Calculated properties

formula; space group; method; remark; result; experiment
Bi2O3; P4/nmm; r²SCAN+D4; -; energy of formation -1.22 eV/atom; Bi2O3 (P21/c): formation enthalpy = -573.9 kJ/mol
RhMg₂Cs₂Sb₃O₁₂; P1̄, no. 2; r²SCAN; -; "density 5.08 g/cm³; energy above competing phases -10 meV/atom; cohesive energy 4.47 eV/atom"; -
La₂BaO₄; P3m1, no. 156; r²SCAN+rVV10; -; bulk modulus 108 GPa; -
Na3Li8CuAl12O24; P-3m1; HSE; -; "density 3.68 g/cm³; energy above competing phases 35 meV/atom"; -
MoOsAlSi2; I4mm; r²SCAN; -; volume 13.5 Å³/atom; -
Ca6N2Te3; R-3c; r²SCAN+rVV10; -; calculated band gap 2.38 eV; -
InAsO₄ (indium arsenate); Pbcn, no. 60; r²SCAN; -; volume 11.0 Å³/atom; -
RuCa₆O₈; Fm3̄m, no. 225; r²SCAN; the crystal is unstable; energy to give off O2 3.78 eV per molecule; -